compound	symmetry	case	theory	remark	result	experimental value
Zn2BeSe3	No. 44	-	DFT (r2SCAN)	-	V/N 21 Å³/atom	-
GaAsS4	No. 82	-	DFT-LDA	doubtful: it relaxed to a cell whose proportions differ from the given one's by over 8%	hole effective mass (harmonic mean over directions) 0.718 m_e; VRH shear modulus G 17.99 GPa; E_VRH 44.44 GPa; elastic constant C11 46.26 GPa; elastic constant C12 5.12 GPa	-
BNbO4	No. 216	+2% (001) biaxial strain, out-of-plane dimension fixed	r2SCAN+D3(BJ)	-	static k value 6	-
AuKSe2	No. 127	-	DFT-LDA	doubtful: it includes the strain energy of another functional's geometry	formation enthalpy -0.6 eV atom⁻¹	-
CuLuGe	No. 194	-	hybrid DFT (HSE06)	-	formation enthalpy -0.7 eV atom⁻¹	-
SnZnBr6	No. 148	-	DFT (r2SCAN)	-	V/N 28 Å³/atom	-
tetragonal strontium hafnate	-	(100) biaxial strain, ε = +4.5%	HISS	-	theoretical bandgap energy 6.0 eV	unstrained SrHfO3 (cubic perovskite, Pm-3m): band gap = 6.1 eV
AlGa2PAs2	No. 156	(0001) biaxial strain, ε = +0.75%	DFT (r2SCAN)	-	V/N 22 Å³/atom	-
CdAuKS2	No. 13	-	DFT-LDA	-	hole effective mass (harmonic mean over directions) 0.819 m_e	-
VHfS4	P-6m2	-	rVV10	-	total magnetic moment per atom 0.2 μB per atom	-
B3Al2As4Sb	No. 160	-	hybrid DFT (HSE06)	-	formation enthalpy 0.0 eV atom⁻¹	-
Sr2SbBr	No. 166	-	GLLB-SC	-	electron effective mass 0.45 m_e	-
europium polonide (EuPo)	No. 225	-	PBEsol+U	-	largest local magnetic moment (spin contribution) 6.747 μ_B	-
Au3Pt2	No. 166	(0001) biaxial strain, ε = -1%	EAM (force field)	without LO-TO splitting	highest phonon wavenumber at q = 0 (without LO–TO splitting) 151 1/cm	-
GaAu2Sb	R-3m	-	hybrid DFT (HSE06)	-	theoretical bandgap energy 0.0 eV	-
BiCa2ScO6	No. 146	-	DFT (r2SCAN)	-	minimum optical phonon frequency ω_min at the Γ point (imaginary modes negative) 169.8 1/cm; ⟨ε∞⟩ 4.399; direction-averaged n(0) 2.098; ne − no -0.028	-